Relaxed structures from a DFT study of a neutral Al atom on Si's site in clean Si(001)-2×1, with its top layer of Ge

They can include metastable forms and reference structures, such as a clean host or a free molecule. Learned potentials proposed many of the starting structures, and made any amorphous part.

A slab (AlGe16H32Si207, net moment 1 μB), relaxed in r2SCAN+rVV10 with the first 64 atoms held:
256
Lattice="15.3748 0 0 0 15.3748 0 0 0 32.5" pbc="T T F"
H 1.133 1.922 6
H 2.711 1.922 6
H 4.977 1.922 6
H 6.554 1.922 6
H 8.82 1.922 6
H 10.398 1.922 6
H 12.664 1.922 6
H 14.242 1.922 6
H 1.133 5.766 6
H 2.711 5.766 6
H 4.977 5.766 6
H 6.554 5.766 6
H 8.82 5.766 6
H 10.398 5.766 6
H 12.664 5.766 6
H 14.242 5.766 6
H 1.133 9.609 6
H 2.711 9.609 6
H 4.977 9.609 6
H 6.554 9.609 6
H 8.82 9.609 6
H 10.398 9.609 6
H 12.664 9.609 6
H 14.242 9.609 6
H 1.133 13.453 6
H 2.711 13.453 6
H 4.977 13.453 6
H 6.554 13.453 6
H 8.82 13.453 6
H 10.398 13.453 6
H 12.664 13.453 6
H 14.242 13.453 6
Si 0 1.922 6.968
Si 3.844 1.922 6.968
Si 7.687 1.922 6.968
Si 11.531 1.922 6.968
Si 0 5.766 6.968
Si 3.844 5.766 6.968
Si 7.687 5.766 6.968
Si 11.531 5.766 6.968
Si 0 9.609 6.968
Si 3.844 9.609 6.968
Si 7.687 9.609 6.968
Si 11.531 9.609 6.968
Si 0 13.453 6.968
Si 3.844 13.453 6.968
Si 7.687 13.453 6.968
Si 11.531 13.453 6.968
Si 0 0 8.327
Si 3.844 0 8.327
Si 7.687 0 8.327
Si 11.531 0 8.327
Si 0 3.844 8.327
Si 3.844 3.844 8.327
Si 7.687 3.844 8.327
Si 11.531 3.844 8.327
Si 0 7.687 8.327
Si 3.844 7.687 8.327
Si 7.687 7.687 8.327
Si 11.531 7.687 8.327
Si 0 11.531 8.327
Si 3.844 11.531 8.327
Si 7.687 11.531 8.327
Si 11.531 11.531 8.327
Si 1.922 0 9.682
Si 5.766 0 9.687
Si 9.609 0 9.681
Si 13.453 0 9.687
Si 1.922 3.845 9.681
Si 5.766 3.844 9.687
Si 9.609 3.844 9.681
Si 13.453 3.844 9.687
Si 1.922 7.687 9.682
Si 5.766 7.687 9.687
Si 9.609 7.687 9.681
Si 13.453 7.687 9.687
Si 1.922 11.532 9.682
Si 5.766 11.531 9.687
Si 9.609 11.531 9.681
Si 13.452 11.531 9.687
Si 1.923 1.923 11.037
Si 5.767 1.922 11.047
Si 9.609 1.922 11.037
Si 13.452 1.922 11.047
Si 1.922 5.766 11.039
Si 5.766 5.765 11.048
Si 9.609 5.766 11.038
Si 13.452 5.765 11.048
Si 1.923 9.609 11.037
Si 5.767 9.609 11.046
Si 9.609 9.609 11.037
Si 13.452 9.609 11.047
Si 1.922 13.453 11.04
Si 5.766 13.453 11.048
Si 9.608 13.453 11.037
Si 13.451 13.453 11.047
Si 0.007 1.922 12.399
Si 3.84 1.923 12.4
Si 7.694 1.922 12.401
Si 11.524 1.924 12.401
Si 0.005 5.765 12.402
Si 3.839 5.766 12.402
Si 7.694 5.765 12.402
Si 11.524 5.766 12.402
Si 0.006 9.608 12.399
Si 3.84 9.608 12.4
Si 7.694 9.607 12.401
Si 11.524 9.609 12.401
Si 0.003 13.454 12.401
Si 3.841 13.453 12.404
Si 7.693 13.453 12.403
Si 11.523 13.454 12.402
Si 0.005 0.002 13.759
Si 3.835 0.003 13.76
Si 7.694 0.001 13.761
Si 11.515 0.002 13.76
Si 0.011 3.842 13.76
Si 3.84 3.844 13.761
Si 7.7 3.843 13.761
Si 11.523 3.845 13.762
Si 0.005 7.687 13.76
Si 3.834 7.688 13.761
Si 7.694 7.686 13.762
Si 11.516 7.688 13.761
Si 0.011 11.529 13.756
Si 3.843 11.529 13.761
Si 7.701 11.529 13.76
Si 11.523 11.531 13.76
Si 5.764 0.003 15.103
Si 9.603 0.004 15.142
Si 13.446 0.008 15.097
Si 1.926 3.842 15.136
Si 5.772 3.844 15.103
Si 9.612 3.845 15.143
Si 13.456 3.846 15.1
Si 1.919 7.686 15.136
Si 5.763 7.686 15.103
Si 9.604 7.686 15.142
Si 13.446 7.689 15.1
Si 1.927 11.529 15.13
Si 5.775 11.525 15.104
Si 9.612 11.528 15.141
Si 13.455 11.531 15.096
Si 1.919 15.373 15.133
Si 5.769 13.452 16.449
Si 13.46 13.458 16.439
Si 1.917 1.918 16.5
Si 5.77 1.925 16.459
Si 9.605 1.925 16.513
Si 13.441 1.928 16.456
Si 1.923 5.763 16.502
Si 5.767 5.764 16.455
Si 9.607 5.766 16.512
Si 13.451 5.767 16.45
Si 1.921 9.61 16.498
Si 5.772 9.604 16.461
Si 9.607 9.607 16.511
Si 13.446 9.611 16.451
Si 1.931 13.449 16.496
Si 9.609 13.453 16.503
Si 3.867 1.909 17.83
Si 15.34 1.925 17.831
Si 3.871 5.758 17.837
Si 7.658 5.764 17.848
Si 11.56 5.771 17.84
Si 15.347 5.768 17.832
Si 3.868 9.603 17.831
Si 11.554 9.61 17.845
Si 15.344 9.614 17.828
Si 3.877 13.44 17.835
Si 7.66 13.45 17.837
Si 11.568 13.462 17.82
Si 15.357 13.453 17.822
Si 7.661 1.933 17.855
Si 11.549 1.938 17.853
Si 7.666 9.598 17.857
Si 11.601 0.001 19.189
Si 3.859 3.827 19.186
Si 15.298 3.846 19.189
Si 7.621 3.856 19.225
Si 11.533 3.865 19.219
Si 3.903 7.685 19.189
Si 7.665 7.672 19.225
Si 11.59 7.684 19.207
Si 15.347 7.694 19.185
Si 3.881 11.518 19.198
Si 7.628 11.531 19.202
Si 15.323 11.537 19.184
Si 11.568 11.55 19.182
Si 3.91 15.361 19.19
Si 7.662 15.373 19.196
Si 15.358 15.372 19.18
Si 9.604 11.556 20.449
Si 9.637 0.005 20.456
Si 1.886 3.833 20.451
Si 9.571 3.915 20.52
Si 1.938 7.687 20.453
Si 9.641 7.681 20.498
Si 1.907 11.523 20.457
Si 1.948 15.368 20.456
Si 5.716 3.834 20.644
Si 13.42 3.858 20.644
Si 5.771 7.674 20.645
Si 13.483 7.697 20.638
Si 13.442 11.545 20.624
Si 5.789 15.352 20.641
Si 13.491 15.371 20.624
Si 5.75 11.502 20.655
Si 1.924 1.915 21.797
Si 9.636 1.944 21.774
Si 1.861 5.758 21.78
Si 1.938 9.604 21.803
Si 9.636 9.639 21.771
Si 1.929 13.446 21.794
Si 9.617 13.469 21.817
Si 9.589 5.806 21.945
Si 5.745 1.901 22.025
Si 13.478 1.917 22.004
Si 5.655 5.751 22.021
Si 13.456 5.783 22.042
Si 13.476 9.632 22.012
Si 5.768 13.429 22.038
Si 13.467 13.458 22.026
Si 5.798 9.579 22.056
Si 7.778 1.858 23.24
Si 3.759 1.779 23.313
Si 11.486 1.795 23.254
Si 0.08 2.046 23.298
Si 0.057 5.639 23.304
Si 3.68 5.887 23.267
Si 3.784 9.459 23.31
Si 11.484 9.526 23.266
Si 7.84 9.649 23.277
Si 0.087 9.744 23.295
Si 7.755 13.219 23.323
Si 0.088 13.322 23.295
Si 3.767 13.562 23.3
Si 11.477 13.6 23.306
Si 11.504 5.972 23.354
Al 7.556 5.672 23.515
Ge 2.875 3.83 24.108
Ge 10.769 3.863 24.12
Ge 0.928 7.689 24.112
Ge 2.912 11.508 24.113
Ge 10.6 11.554 24.108
Ge 8.679 15.228 24.105
Ge 0.942 15.372 24.111
Ge 8.69 7.656 24.254
Ge 8.382 3.68 24.652
Ge 11.048 0.024 24.911
Ge 0.5 3.839 24.912
Ge 3.302 7.663 24.91
Ge 11.096 7.79 24.935
Ge 8.227 11.439 24.916
Ge 0.533 11.53 24.912
Ge 3.318 15.355 24.916

A slab (AlGe16H32Si207, net moment 1 μB), relaxed in r2SCAN+rVV10 with the first 64 atoms held:
256
Lattice="15.3748 0 0 0 15.3748 0 0 0 32.5" pbc="T T F"
H 1.133 1.922 6
H 2.711 1.922 6
H 4.977 1.922 6
H 6.554 1.922 6
H 8.82 1.922 6
H 10.398 1.922 6
H 12.664 1.922 6
H 14.242 1.922 6
H 1.133 5.766 6
H 2.711 5.766 6
H 4.977 5.766 6
H 6.554 5.766 6
H 8.82 5.766 6
H 10.398 5.766 6
H 12.664 5.766 6
H 14.242 5.766 6
H 1.133 9.609 6
H 2.711 9.609 6
H 4.977 9.609 6
H 6.554 9.609 6
H 8.82 9.609 6
H 10.398 9.609 6
H 12.664 9.609 6
H 14.242 9.609 6
H 1.133 13.453 6
H 2.711 13.453 6
H 4.977 13.453 6
H 6.554 13.453 6
H 8.82 13.453 6
H 10.398 13.453 6
H 12.664 13.453 6
H 14.242 13.453 6
Si 0 1.922 6.968
Si 3.844 1.922 6.968
Si 7.687 1.922 6.968
Si 11.531 1.922 6.968
Si 0 5.766 6.968
Si 3.844 5.766 6.968
Si 7.687 5.766 6.968
Si 11.531 5.766 6.968
Si 0 9.609 6.968
Si 3.844 9.609 6.968
Si 7.687 9.609 6.968
Si 11.531 9.609 6.968
Si 0 13.453 6.968
Si 3.844 13.453 6.968
Si 7.687 13.453 6.968
Si 11.531 13.453 6.968
Si 0 0 8.327
Si 3.844 0 8.327
Si 7.687 0 8.327
Si 11.531 0 8.327
Si 0 3.844 8.327
Si 3.844 3.844 8.327
Si 7.687 3.844 8.327
Si 11.531 3.844 8.327
Si 0 7.687 8.327
Si 3.844 7.687 8.327
Si 7.687 7.687 8.327
Si 11.531 7.687 8.327
Si 0 11.531 8.327
Si 3.844 11.531 8.327
Si 7.687 11.531 8.327
Si 11.531 11.531 8.327
Si 1.922 -0.001 9.682
Si 5.766 0 9.687
Si 9.609 0 9.682
Si 13.452 0 9.687
Si 1.922 3.844 9.682
Si 5.766 3.844 9.687
Si 9.609 3.844 9.681
Si 13.453 3.844 9.687
Si 1.922 7.687 9.681
Si 5.766 7.687 9.687
Si 9.609 7.687 9.681
Si 13.453 7.687 9.687
Si 1.922 11.531 9.682
Si 5.766 11.531 9.687
Si 9.609 11.531 9.682
Si 13.453 11.531 9.687
Si 1.923 1.922 11.037
Si 5.767 1.922 11.047
Si 9.609 1.922 11.037
Si 13.452 1.923 11.047
Si 1.922 5.765 11.039
Si 5.766 5.766 11.048
Si 9.609 5.766 11.038
Si 13.452 5.766 11.048
Si 1.923 9.609 11.037
Si 5.767 9.609 11.047
Si 9.609 9.609 11.037
Si 13.452 9.609 11.048
Si 1.923 13.453 11.04
Si 5.766 13.453 11.048
Si 9.608 13.453 11.037
Si 13.451 13.453 11.047
Si 0.006 1.923 12.399
Si 3.84 1.924 12.4
Si 7.694 1.923 12.401
Si 11.524 1.923 12.401
Si 0.005 5.765 12.401
Si 3.839 5.766 12.402
Si 7.693 5.765 12.402
Si 11.524 5.766 12.402
Si 0.007 9.608 12.399
Si 3.84 9.608 12.4
Si 7.694 9.608 12.401
Si 11.524 9.608 12.402
Si 0.003 13.452 12.401
Si 3.841 13.453 12.404
Si 7.693 13.452 12.403
Si 11.523 13.453 12.402
Si 0.011 0.001 13.757
Si 3.843 0.003 13.76
Si 7.701 0.001 13.76
Si 11.522 0.001 13.76
Si 0.005 3.843 13.76
Si 3.834 3.844 13.761
Si 7.694 3.844 13.762
Si 11.516 3.844 13.761
Si 0.012 7.688 13.759
Si 3.84 7.688 13.761
Si 7.701 7.687 13.761
Si 11.523 7.687 13.762
Si 0.005 11.528 13.758
Si 3.835 11.529 13.76
Si 7.694 11.529 13.761
Si 11.516 11.53 13.76
Si 1.927 0.002 15.131
Si 5.775 0.006 15.104
Si 9.611 0.002 15.141
Si 13.455 0.001 15.097
Si 1.919 3.845 15.136
Si 5.763 3.846 15.103
Si 9.604 3.845 15.142
Si 13.446 3.842 15.1
Si 1.926 7.689 15.136
Si 5.772 7.687 15.103
Si 9.612 7.686 15.143
Si 13.456 7.685 15.1
Si 1.919 11.533 15.133
Si 5.765 11.528 15.104
Si 9.604 11.527 15.142
Si 13.446 11.523 15.097
Si 13.46 13.448 16.439
Si 5.769 13.455 16.449
Si 1.921 1.921 16.498
Si 5.772 1.928 16.46
Si 9.607 1.924 16.512
Si 13.445 1.921 16.452
Si 1.923 5.768 16.502
Si 5.767 5.767 16.456
Si 9.607 5.765 16.512
Si 13.451 5.764 16.451
Si 1.918 9.613 16.5
Si 5.77 9.606 16.458
Si 9.605 9.606 16.513
Si 13.442 9.604 16.455
Si 1.931 13.457 16.496
Si 9.609 13.452 16.503
Si 3.868 1.927 17.831
Si 11.553 1.922 17.846
Si 15.344 1.918 17.828
Si 3.87 5.772 17.837
Si 7.658 5.767 17.848
Si 11.56 5.76 17.84
Si 15.348 5.764 17.832
Si 3.867 9.621 17.83
Si 15.34 9.607 17.83
Si 11.568 13.443 17.82
Si 3.877 13.465 17.835
Si 7.66 13.457 17.838
Si 15.357 13.454 17.822
Si 7.665 1.933 17.856
Si 7.661 9.598 17.855
Si 11.549 9.593 17.852
Si 3.881 0.013 19.198
Si 7.628 0.001 19.202
Si 3.902 3.846 19.189
Si 11.588 3.847 19.208
Si 15.347 3.837 19.185
Si 7.664 3.859 19.225
Si 3.858 7.704 19.186
Si 7.621 7.676 19.225
Si 11.534 7.666 19.218
Si 15.298 7.686 19.189
Si 3.91 11.543 19.19
Si 7.661 11.533 19.195
Si 11.601 11.529 19.189
Si 15.359 11.534 19.179
Si 11.569 15.356 19.182
Si 15.323 15.37 19.184
Si 9.604 15.352 20.448
Si 1.907 0.008 20.458
Si 1.937 3.844 20.454
Si 9.639 3.851 20.5
Si 9.573 7.616 20.52
Si 1.886 7.698 20.451
Si 1.948 11.538 20.456
Si 9.637 11.526 20.454
Si 13.482 3.834 20.638
Si 5.771 3.855 20.645
Si 5.716 7.696 20.643
Si 13.421 7.672 20.644
Si 13.492 11.535 20.624
Si 5.789 11.553 20.641
Si 13.442 15.361 20.624
Si 5.75 0.028 20.655
Si 1.937 1.928 21.804
Si 9.636 1.892 21.773
Si 1.86 5.773 21.78
Si 1.924 9.616 21.799
Si 9.639 9.588 21.774
Si 9.618 13.438 21.813
Si 1.929 13.46 21.794
Si 9.589 5.728 21.947
Si 13.476 1.9 22.013
Si 13.456 5.748 22.042
Si 5.654 5.779 22.02
Si 5.744 9.629 22.025
Si 13.48 9.614 22.004
Si 13.468 13.448 22.025
Si 5.767 13.476 22.037
Si 5.797 1.95 22.057
Si 7.778 9.667 23.24
Si 0.087 1.786 23.296
Si 7.839 1.875 23.279
Si 11.484 2.009 23.268
Si 3.784 2.072 23.311
Si 3.679 5.644 23.268
Si 0.057 5.89 23.304
Si 0.08 9.482 23.299
Si 11.488 9.74 23.255
Si 3.759 9.752 23.314
Si 3.767 13.344 23.3
Si 11.476 13.31 23.303
Si 0.088 13.582 23.295
Si 7.756 13.682 23.319
Si 11.505 5.561 23.355
Al 7.554 5.849 23.514
Ge 2.912 0.023 24.114
Ge 0.928 3.839 24.113
Ge 2.875 7.701 24.108
Ge 10.775 7.671 24.119
Ge 0.941 11.532 24.112
Ge 8.682 11.673 24.1
Ge 10.6 15.355 24.108
Ge 8.689 3.867 24.257
Ge 8.388 7.842 24.639
Ge 0.532 -0.001 24.912
Ge 8.228 0.084 24.917
Ge 11.096 3.743 24.937
Ge 3.302 3.868 24.911
Ge 0.5 7.69 24.913
Ge 11.05 11.511 24.911
Ge 3.317 11.551 24.916

A slab (AlGe16H32Si207, net moment 1 μB), relaxed in r2SCAN+rVV10 with the first 64 atoms held:
256
Lattice="15.3748 0 0 0 15.3748 0 0 0 32.5" pbc="T T F"
H 1.133 1.922 6
H 2.711 1.922 6
H 4.977 1.922 6
H 6.554 1.922 6
H 8.82 1.922 6
H 10.398 1.922 6
H 12.664 1.922 6
H 14.242 1.922 6
H 1.133 5.766 6
H 2.711 5.766 6
H 4.977 5.766 6
H 6.554 5.766 6
H 8.82 5.766 6
H 10.398 5.766 6
H 12.664 5.766 6
H 14.242 5.766 6
H 1.133 9.609 6
H 2.711 9.609 6
H 4.977 9.609 6
H 6.554 9.609 6
H 8.82 9.609 6
H 10.398 9.609 6
H 12.664 9.609 6
H 14.242 9.609 6
H 1.133 13.453 6
H 2.711 13.453 6
H 4.977 13.453 6
H 6.554 13.453 6
H 8.82 13.453 6
H 10.398 13.453 6
H 12.664 13.453 6
H 14.242 13.453 6
Si 0 1.922 6.968
Si 3.844 1.922 6.968
Si 7.687 1.922 6.968
Si 11.531 1.922 6.968
Si 0 5.766 6.968
Si 3.844 5.766 6.968
Si 7.687 5.766 6.968
Si 11.531 5.766 6.968
Si 0 9.609 6.968
Si 3.844 9.609 6.968
Si 7.687 9.609 6.968
Si 11.531 9.609 6.968
Si 0 13.453 6.968
Si 3.844 13.453 6.968
Si 7.687 13.453 6.968
Si 11.531 13.453 6.968
Si 0 0 8.327
Si 3.844 0 8.327
Si 7.687 0 8.327
Si 11.531 0 8.327
Si 0 3.844 8.327
Si 3.844 3.844 8.327
Si 7.687 3.844 8.327
Si 11.531 3.844 8.327
Si 0 7.687 8.327
Si 3.844 7.687 8.327
Si 7.687 7.687 8.327
Si 11.531 7.687 8.327
Si 0 11.531 8.327
Si 3.844 11.531 8.327
Si 7.687 11.531 8.327
Si 11.531 11.531 8.327
Si 1.922 0 9.681
Si 5.766 0 9.687
Si 9.609 0 9.681
Si 13.453 0 9.687
Si 1.922 3.844 9.681
Si 5.765 3.844 9.687
Si 9.609 3.844 9.681
Si 13.453 3.844 9.687
Si 1.922 7.688 9.682
Si 5.766 7.687 9.687
Si 9.609 7.687 9.681
Si 13.453 7.687 9.687
Si 1.922 11.532 9.682
Si 5.765 11.531 9.687
Si 9.609 11.531 9.681
Si 13.453 11.531 9.687
Si 1.923 1.922 11.037
Si 5.766 1.922 11.047
Si 9.609 1.922 11.037
Si 13.453 1.922 11.048
Si 1.922 5.766 11.038
Si 5.765 5.765 11.048
Si 9.609 5.766 11.037
Si 13.453 5.765 11.048
Si 1.922 9.61 11.037
Si 5.766 9.609 11.047
Si 9.609 9.609 11.037
Si 13.453 9.61 11.048
Si 1.923 13.454 11.039
Si 5.766 13.453 11.048
Si 9.608 13.453 11.037
Si 13.452 13.452 11.048
Si 0.007 1.921 12.4
Si 3.839 1.922 12.401
Si 7.693 1.922 12.401
Si 11.524 1.923 12.401
Si 0.006 5.765 12.402
Si 3.838 5.765 12.402
Si 7.693 5.765 12.401
Si 11.524 5.766 12.401
Si 0.007 9.61 12.401
Si 3.838 9.609 12.401
Si 7.693 9.609 12.401
Si 11.525 9.61 12.401
Si 0.005 13.454 12.4
Si 3.839 13.453 12.403
Si 7.693 13.453 12.402
Si 11.523 13.454 12.401
Si 0.004 0 13.759
Si 3.833 0.001 13.761
Si 7.693 0 13.761
Si 11.516 0.001 13.76
Si 0.012 3.842 13.76
Si 3.838 3.843 13.761
Si 7.7 3.843 13.76
Si 11.524 3.845 13.761
Si 0.006 7.688 13.759
Si 3.832 7.688 13.76
Si 7.693 7.687 13.761
Si 11.518 7.688 13.759
Si 0.015 11.533 13.76
Si 3.839 11.53 13.762
Si 7.7 11.53 13.76
Si 11.524 11.532 13.761
Si 5.764 0.002 15.103
Si 9.603 0.003 15.14
Si 13.446 0.007 15.099
Si 1.925 3.84 15.138
Si 5.77 3.843 15.1
Si 9.612 3.845 15.14
Si 13.456 3.845 15.099
Si 1.919 7.686 15.138
Si 5.762 7.687 15.101
Si 9.605 7.688 15.139
Si 13.449 7.69 15.097
Si 1.928 11.529 15.141
Si 5.771 11.528 15.102
Si 9.612 11.53 15.14
Si 13.458 11.537 15.097
Si 1.918 15.37 15.135
Si 13.454 5.768 16.447
Si 13.455 9.615 16.445
Si 13.456 13.46 16.446
Si 1.915 1.913 16.501
Si 5.768 1.924 16.456
Si 9.605 1.924 16.509
Si 13.442 1.927 16.456
Si 1.922 5.763 16.503
Si 5.764 5.764 16.451
Si 9.607 5.767 16.507
Si 1.924 9.606 16.506
Si 5.77 9.606 16.456
Si 9.61 9.608 16.508
Si 1.928 13.452 16.508
Si 5.765 13.451 16.45
Si 9.608 13.454 16.505
Si 3.865 1.904 17.83
Si 7.66 1.933 17.849
Si 11.548 1.936 17.849
Si 15.34 1.92 17.834
Si 3.87 5.756 17.836
Si 7.657 5.765 17.839
Si 11.562 5.773 17.832
Si 15.347 5.765 17.833
Si 3.875 9.598 17.839
Si 7.663 9.602 17.847
Si 11.565 9.617 17.833
Si 15.346 9.611 17.834
Si 3.878 13.444 17.845
Si 7.657 13.451 17.837
Si 11.562 13.466 17.83
Si 15.35 13.455 17.833
Si 7.655 -0.001 19.193
Si 11.589 0.008 19.2
Si 15.346 0.001 19.196
Si 3.852 3.822 19.181
Si 15.3 3.841 19.189
Si 7.617 3.856 19.216
Si 11.535 3.866 19.208
Si 3.914 7.676 19.198
Si 7.665 7.678 19.21
Si 11.609 7.695 19.188
Si 15.351 7.688 19.191
Si 3.879 11.517 19.202
Si 7.627 11.529 19.2
Si 11.566 11.546 19.183
Si 15.318 11.534 19.191
Si 3.911 15.367 19.205
Si 9.619 0.022 20.461
Si 1.886 3.832 20.454
Si 9.572 3.924 20.502
Si 1.946 7.683 20.458
Si 9.654 7.707 20.454
Si 1.904 11.523 20.461
Si 9.6 11.56 20.451
Si 1.942 15.37 20.463
Si 13.474 0.004 20.644
Si 5.71 3.827 20.631
Si 13.42 3.85 20.638
Si 13.485 7.686 20.644
Si 13.435 11.541 20.631
Si 5.789 7.653 20.654
Si 5.751 11.503 20.655
Si 5.797 15.364 20.657
Si 1.917 1.916 21.805
Si 9.603 1.959 21.778
Si 1.891 5.756 21.788
Si 1.933 9.602 21.805
Si 9.624 9.635 21.769
Si 1.923 13.446 21.799
Si 9.608 13.476 21.807
Si 9.639 5.856 21.88
Si 5.765 1.916 22.049
Si 13.449 1.931 22.03
Si 5.714 5.722 22.037
Si 13.467 5.761 22.043
Si 13.47 9.621 22.017
Si 5.765 13.429 22.043
Si 13.455 13.455 22.036
Si 5.787 9.57 22.051
Si 3.761 1.782 23.312
Si 11.436 1.837 23.273
Si 0.069 2.049 23.307
Si 7.787 2.031 23.297
Si 0.075 5.628 23.302
Si 3.721 5.874 23.276
Si 11.506 5.92 23.34
Si 3.779 9.456 23.312
Si 11.472 9.495 23.267
Si 7.819 9.627 23.275
Si 0.083 9.736 23.299
Si 0.081 13.321 23.3
Si 7.76 13.254 23.313
Si 3.763 13.563 23.303
Si 11.455 13.592 23.305
Al 7.69 5.456 23.447
Ge 2.881 3.829 24.116
Ge 0.932 7.682 24.11
Ge 2.91 11.507 24.115
Ge 10.581 11.529 24.11
Ge 8.668 15.316 24.101
Ge 0.934 15.373 24.114
Ge 10.578 3.879 24.165
Ge 8.731 7.567 24.194
Ge 11.025 0.033 24.908
Ge 0.508 3.839 24.921
Ge 3.307 7.657 24.909
Ge 11.104 7.74 24.94
Ge 8.219 11.441 24.928
Ge 0.53 11.526 24.914
Ge 3.313 15.358 24.916
Ge 8.3 3.639 25.124
